Cu2Ag2Al3 [P1]; GGA-PBEsol; bulk modulus: 115 GPa